r2SCAN+rVV10 predicts that tetragonal Zn$_{3}$As$_{2}$ [P4$_{2}$/nmc] has a total magnetic moment per atom of 0.00 Bohr magnetons per atom.
r2SCAN+rVV10 predicts that orthorhombic BaSi$_{6}$N$_{8}$ [Imm2] has an average volume per atom of 11.9 Å3/atom.
r²SCAN gives rhombohedral MoN$_{12}$ [R$\bar{3}$] an average volume per atom of 17.8 Å3/atom.
r²SCAN gives triclinic K$_{2}$Fe$_{2}$Si$_{2}$O$_{9}$ [P$\bar{1}$] a formation energy of -2.12 eV per atom.
r2SCAN+rVV10 gives Ca4HfSi4O14·5H2O [P1] a density ρ of 3.25 g/cm³, a formation energy with respect to competing phases of 54 meV/atom and an atomisation energy per atom of 5.38 eV per atom.
HSE06 predicts that cubic Cm$_{2}$Zr$_{2}$O$_{7}$ [Fd$\bar{3}$m] has a theoretical electronic band gap of 4.08 eV.
PET-MAD, harmonic, on a structure that the potential relaxed and DFT didn't gives In2O [P4/nmm] a frequency of the softest zone-centre optic mode with a machine-learning interatomic potential (negative when imaginary) of -2 1/cm, an ω$_{max}$(Γ) (MLIP, no LO-TO splitting) of 502 1/cm, a lowest phonon frequency at cell-doubling wavevectors from a machine-learning potential (negative if imaginary) of -26 1/cm, a most negative phonon frequency (MLIP, 0 if no imaginary modes) of -26 1/cm and a MLIP maximum phonon frequency of 565 1/cm.
r2SCANh predicts that tetragonal WMg$_{2}$H$_{8}$ [I$\bar{4}$2m] has a total magnetic moment per atom of 0.00 Bohr magnetons per atom.
r2SCAN+rVV10 gives tetragonal Cu$_{3}$YSb$_{3}$ [P4/nmm] a formation energy of -0.38 eV per atom.
r2SCAN+rVV10 gives monoclinic TlSbSe$_{2}$ [P2$_{1}$/m] a density ρ of 7.15 g/cm³ and an atomisation energy per atom of 3.02 eV per atom.
r2SCAN+rVV10 gives monoclinic C$_{4}$Sb [C2/m] a formation energy of 0.37 eV per atom.
r2SCAN+rVV10 gives triclinic Ag$_{5}$S$_{3}$ [P$\bar{1}$] a formation energy of -0.06 eV per atom.
r²SCAN predicts that ScRhIr5SnB [Imm2] has an average volume per atom of 14.4 Å3/atom.
SCAN gives V5WO15 [Cm] a density ρ of 4.23 g/cm³ and a D(E$_{F}$) of 0.14 per eV per atom.
r²SCAN predicts that ScCrTe2 [P-3m1] has a formation energy of -0.91 eV per atom.
r²SCAN gives monoclinic MgY$_{2}$O$_{4}$ [P2$_{1}$/c] a formation energy of -3.52 eV per atom.
GW (G0W0 from r2SCAN) gives monoclinic SbAsTe$_{3}$ [C2/m] (start: r²SCAN) a theoretical electronic band gap of 0.77 eV.
r²SCAN gives KSbF6 [Fm-3m] a density ρ of 2.46 g/cm³, a formation energy with respect to competing phases of 19 meV/atom and an atomisation energy per atom of 3.84 eV per atom. Measurements on KSbF6 (cubic, Ia-3) find a density of 3.457 g/cm³.
r2SCAN+U gives RbFe(CO3)2 [R-3] a largest atomic magnetic moment of 4.06 Bohr magnetons, a magnetisation μ$_{0M}$ of 0.00 T and an energy of the lowest non-ferromagnetic order relative to the ferromagnetic state of -17 meV per magnetic atom.
r²SCAN predicts that monoclinic BiGaZr$_{5}$ [Pm] (remark: the magnetic order is undecided) has a total magnetic moment per atom of 0.02 Bohr magnetons per atom.
r²SCAN gives tetragonal PbPdNd$_{2}$ [I4/mcm] an average volume per atom of 28.1 Å3/atom.
r²SCAN gives gamma-Si$_{3}$N$_{4}$ a bulk elastic modulus of 322 GPa. Experiment gives it a bulk modulus of 290 GPa (γ, spinel, equation of state).
r2SCAN+DMFT at 600 K, paramagnetic gives monoclinic Ti$_{2}$O$_{3}$ [C2/c] (double counting: following, kelvin: 600) an E$_{g}$ (DMFT, paramagnetic) of 0.0 eV, a largest long-time local moment (z component, paramagnetic DMFT) of 0.31 Bohr magnetons and a maximum DMFT instantaneous local moment √⟨m_z²⟩ of 1.32 Bohr magnetons. Measurements on Ti2O3 (corundum, R-3c) find a band gap of 0.1 eV (approximate, low-temperature insulating phase).
r²SCAN gives the (10$\bar{1}$2) facet of hexagonal Bi$_{2}$Sc$_{2}$YTe [P6$_{3}$/mmc] a surface energy of 0.76 J/m².
r²SCAN predicts that Mn2Ni2GeTe [I-42d] has a theoretical electronic band gap of 0.00 eV.
r2SCAN+rVV10 predicts that rhombohedral InZnSbTe [R3m] has a bulk elastic modulus of 43 GPa.
r2SCAN with spin-orbit coupling gives monoclinic SnZn$_{2}$Sb$_{2}$ [C2/m] an electronic band gap (r2SCAN meta-GGA, SOC included) of 0.00 eV.
r²SCAN gives Sr2Ge2Si [Cmmm] a density ρ of 4.16 g/cm³, an atomisation energy per atom of 3.77 eV per atom and a D(E$_{F}$) of 0.281 per eV per atom.
r²SCAN predicts that the (010) facet of monoclinic RuFeSr$_{2}$O$_{6}$ [C2/m] has a surface energy of 1.27 J/m².
r2SCAN+rVV10 predicts that HgCdO2 [C2/m] has a formation energy of -0.89 eV per atom.
r2SCAN+U gives monoclinic InCoCuO$_{4}$ [P2$_{1}$/c] a formation energy of -1.30 eV per atom.
r2SCAN+rVV10 predicts that 1T-CrTe$_{2}$ has a formation energy of -0.36 eV per atom.